Computed values

r2SCAN gives Au4GeP10 [R3m] a mean atomic volume of 19.0 Å^3/atom.

r2SCAN predicts that Zr2Au3Al4 [Cmce] has a ratio of absorption cross-section to particle volume for a small sphere suspended in water at wavelengths of 400 to 700 nm of 14 μm²/μm³ and a ratio of absorption cross-section to particle volume for a small sphere suspended in water at wavelengths of 700 to 1350 nm of 5.3 μm²/μm³.

r2SCAN gives CaAg5In7 [Imm2] a ρ × λ (worst axis) of 18.8 ×10⁻¹⁶ Ω m².

r2SCAN predicts that MoNiPt2 [I4/mmm] has a saturation magnetic polarisation Js of 0.072 T and a spin polarization of the density of states at the Fermi level of 8 %.

r2SCAN predicts that CaAgGaF6 [P-31c] has a band gap pressure coefficient of -50.2 meV/GPa, a calculated band-gap deformation potential dE_g/d ln V of 1.90 eV, a calculated V(∂Eg^dir/∂V) of 1.90 eV and a bulk modulus under hydrostatic loading of 37.7 GPa.

r²SCAN+rVV10 gives UH4I5 [I4] an EFG Vzz (H) of 3.26 ×10²¹ V/m², an EFG asymmetry (H) of 0.00, a H quadrupolar coupling constant CQ (absolute value) of 0.225 MHz and a highest-frequency H NQR line of 0.169 MHz.

r2SCAN gives CsK2AlF6 [P2_1/c] a conduction-band density-of-states effective mass of 0.58 m0, a conduction band effective density of states Nc at 300 K of 1.1e+19 cm⁻³, a gap to the next-higher conduction band of 0.86 eV, a mh of 33 m0, an effective hole mass for density of states calculations of 24 m0 and a NV (300 K) of 2.9e+21 cm⁻³.

r²SCAN + spin-orbit coupling predicts that ordered ZrSe0.5S1.5 [C2/m] has a depth of the split-off band below the valence-band maximum of 0.25 eV, a spin splitting ΔEVB of 0.00 meV, a valence-band spin-splitting coefficient α of 0.00 eV Å, a CB spin splitting of 0.00 meV and a CB spin-splitting coefficient α of 0.00 eV Å.

r2SCAN gives La7Ir3 [P6_3mc] an interband ε2 at 3 eV of 13 and an interband ε2 at 5 eV of 7.8.

HSE06 gives BaHoFe4O7 [P1] (remark: 4f levels left out) a calculated band-gap energy of 1.93 eV.

r2SCAN gives La2Au2In3 [C2/m] a mean atomic volume of 25.4 Å^3/atom.

r2SCAN predicts that MgIn4Ga [C2/m] (remark: metallic, and in good metals electrons carry most of the heat) has a Pugh's ductility index (B/G) of 6.12, a longitudinal wave velocity of 2.94 km/s, a shear-wave speed cs of 1.08 km/s, a Debye sound velocity vD of 1.22 km/s, a θD of 127 K and a minimum lattice thermal conductivity of 0.34 W/(m·K).